Computed values

Q: What does B2GP-PLYP-D3(BJ)//ωB97X-D3(BJ) give for the gas-phase dissociation Si(vinyl)Cl2 → SiCl2 + C2H3 (remark: not checked against measurements)?
A: The bond dissociation energy at 0 K is 2.43 eV.

Task: estimate the B2GP-PLYP-D3(BJ)//ωB97X-D3(BJ) result for cleavage of the GeI–H bond in gas-phase GeHI (remark: not checked against measurements).
Answer: bond dissociation energy at 0 K 2.65 eV